Calculations on K2NaNbO4(100) surface in I-4, tetragonal (film 5.7 angstroms in thickness) with GGA-PBEsol yield a mean nearest-neighbour (NN) spacing of 2.077 Å, a separation of the film's two opposite outermost atomic planes of 3.439 Å and a shortest nearest-neighbor distance of 1.849 Å.

Calculations on Nb8Pb in I4/mmm, tetragonal with GGA-PBEsol yield a density of electronic states g(E) within roughly 0.4 eV on either side of the Fermi level of 1.038 states/eV per atom.

With r²SCAN, we obtain for Mg3RhCu2(10-10) surface in P-3m1, trigonal (film 3.8 angstroms in thickness) a γ_surf of 1.26 J/m^2.

Calculations on Ba2PN3(110) surface in Cmcm, orthorhombic (film 16.4 angstroms in thickness) with vdW-DF-cx yield an electron affinity (EA) of 1.87 eV.

With GGA-PBEsol, we obtain for germanium substituting for phosphorus (Ge(P)) in H2MnPCO6 in C2/m, monoclinic (site fraction 1/4) a calculated largest spacing between adjacent energy levels near the Fermi level of 1.134 eV and a calculated energy of the lowest unoccupied state relative to the highest occupied state of 0.000 eV.

With GGA-PBEsol, we obtain for Hf2GaN(10-10) surface in P6_3/mmc, hexagonal (film 8.3 angstroms in thickness) a density of electronic states g(E) within roughly 0.2 eV on either side of the Fermi level of 0.568 states/eV per atom.

With r²SCAN, we obtain for the neutral fluorine vacancy (V(F)) (12-fold site) in Ba2CuF6 in Cmce, orthorhombic (calculated in a cell of 36 atoms) a net spin magnetic moment per cell of 3 Bohr magnetons and a largest local spin magnetic moment μ_spin of 0.633 Bohr magnetons.

With HSE06, we obtain for BaCuBSe3(100) surface in C2/m, monoclinic (film 15.4 angstroms in thickness) (remark: doubtful: it includes the strain energy of another functional's geometry) a γ_surf of 0.29 J/m^2.

Calculations on Hf3ZrC2N2 in R3m, rhombohedral with TM yield a density of electronic states g(E) within roughly 0.4 eV on either side of the Fermi level of 0.230 states/eV per atom.

With MS0, we obtain for a neutral copper antisite on the gold site (Cu(Au)) (11-fold site) in MnAu5Cu in P4/mmm, tetragonal (calculated in a cell of 28 atoms) a density of electronic states g(E) within roughly 0.4 eV on either side of the Fermi level of 0.248 states/eV per atom, a spin polarization near the Fermi level of -4.73 %, a net spin magnetic moment per cell of 19.13 Bohr magnetons and a largest local spin magnetic moment μ_spin of 4.337 Bohr magnetons.

With GGA-PBEsol, we obtain for the neutral aluminum vacancy (V(Al)) (next to 8 Pt) in RuRhPt2Al4 in P4mm, tetragonal (calculated in a cell of 32 atoms) a density of electronic states g(E) within roughly 0.4 eV on either side of the Fermi level of 0.300 states/eV per atom.

With GGA-PBEsol, we obtain for Nb substituting for Sc (next to 7 Ga) in Sc4PdGa3 in Pmm2 (1 in 16) a substitution energy of 0.96 eV.

With r²SCAN, we obtain for gold substituting for magnesium (Au(Mg)) in chalcopyrite MgGeP2 (site fraction 1/10) a lattice parameter a of 5.764 Å, a cell parameter along the c axis of 10.54 Å, an average distance from the dopant site to its 4 nearest neighbors of 2.450 Å and an atomic volume change ΔΩ/Ω_0 of -0.751 %.

With HSE06, we obtain for arsenic substituting for phosphorus (As(P)) (5-fold site) in La2Ir4CuP3 in P-4m2, tetragonal (site fraction 1/9) (remark: doubtful: it includes the strain energy of another functional's geometry) a substitution energy of 0.51 eV.

Calculations on MgPd3P in P2_1/m, monoclinic with r²SCAN yield a shortest nearest-neighbor distance of 2.255 Å.

Calculations on MgPt2Ga in P4/mmm, tetragonal with r²SCAN yield a lattice parameter a of 4.062 Å and a cell parameter along the c axis of 3.619 Å.